Calculated properties

CaCu5-type Ni₅Th was studied in r2SCAN, from the Fermi surface, where its mean plasma frequency equals 3.66 eV.
Ni₁₈Ta₈Zr (I4/mmm, tetragonal) was studied in r2SCAN, from the Fermi surface, where its mean plasma frequency equals 3.76 eV.
Within r2SCAN, from the Fermi surface, Rh₃Ni₂La (P6/mmm, hexagonal) is found to have a mean plasma frequency of 4.67 eV.
Within r2SCAN, from the Fermi surface, NiTa (R3̄m, rhombohedral) is found to have a mean plasma frequency of 1.84 eV.
Al₈MoW₃ (C222, orthorhombic) was studied in r2SCAN, from the Fermi surface, where its mean plasma frequency equals 3.42 eV.
GaCo₃Ge₂ (P6/mmm, hexagonal) was studied in r2SCAN, from the Fermi surface, where its mean plasma frequency equals 3.19 eV.
Within r2SCAN, from the Fermi surface, Co₂YSi₂ (I4/mmm, tetragonal) is found to have a mean plasma frequency of 4.08 eV.
Mn3Ir5 (Cmmm) was studied in r2SCAN, from the Fermi surface, where its mean plasma frequency equals 4.69 eV.
CoFeLu (Imma, orthorhombic) was studied in r2SCAN, from the Fermi surface, where its mean plasma frequency equals 3.74 eV.
Within r2SCAN+rVV10, from the Fermi surface, Sn₄CdTe₅ (I4/m, tetragonal) is found to have a mean plasma frequency of 1.66 eV.
Within r2SCAN, from the Fermi surface, Bi₄GaW₄Ta₉Cs (Pmmm, orthorhombic) is found to have a mean plasma frequency of 1.82 eV.
Within r2SCAN, from the Fermi surface, Al₇ZnOs₅ (I4mm, tetragonal) is found to have a mean plasma frequency of 4.10 eV.